Mg3Pt2Zn2 in C2/m by r2SCAN -> electrons per atom (filled shells, Pt 5d) 9.4, band centre from the Fermi level (filled shells, Pt 5d) -3.42 eV, electrons per atom (filled shells, Zn 3d) 10, band centre from the Fermi level (filled shells, Zn 3d) -7.56 eV
Hf2Zr2C3O in R-3m by r2SCAN (remark: metallic, and in good metals electrons carry most of the heat) -> bulk over shear modulus 1.42, longitudinal sound speed 6.70 km/s, transverse sound speed 4.04 km/s, mean sound speed 4.46 km/s, Debye temperature 571 K, minimum lattice thermal conductivity 1.5 W/(m K)
Ca3AgIn3 in C2/m by r2SCAN -> field gradient Vzz (Ag) -6.89 ×10²¹ V/m², field gradient's asymmetry (Ag) 0.05
La3ScSn2 in Immm, 119Sn Mössbauer spectrum by r2SCAN -> isomer shift against CaSnO3 or SnO2 (Sn) 1.83 mm/s, quadrupole splitting (Sn) -0.51 mm/s, field gradient Vzz (Sn) 6.15 ×10²¹ V/m², field gradient's asymmetry (Sn) 0.07